DFT results

compound; system; functional; result
bare Cu(111); reaction SiMe2(tBu)(NMe2) → SiMe2(tBu)* + NMe2* (SiMe2(tBu)(NMe2) = (tert-butyl)(dimethylamino)dimethylsilane), 0.88 nm² cell; r2SCAN+rVV10; "Bader charge of the reacting Cu atom at the transition state 0.20 e; Bader charge of the reacting Si atom at the transition state 2.26 e; Bader charge of the reacting N atom at the transition state -1.06 e"
Cu2O(100) with 5.6 bridging OH per nm² (a model of copper's native oxide); "reaction Ru(EtCp)2 → C14H17Ru* + H* (by C-H scission, and then H2O leaves to the gas; Ru(EtCp)2 = bis(ethylcyclopentadienyl)ruthenium) at a full inhibitor layer of acetylacetone (enol) (bound by Hacac + OH* → C5H7O2* + H2O; 2.8 per nm²), 1.43 nm² cell"; r2SCAN+rVV10; "Bader charge of the reacting Cu atom at the transition state 0.61 e; Bader charge of the reacting O atom at the transition state -1.20 e; Bader charge of the reacting C atom at the transition state -0.41 e; Bader charge of the reacting H atom at the transition state 0.39 e"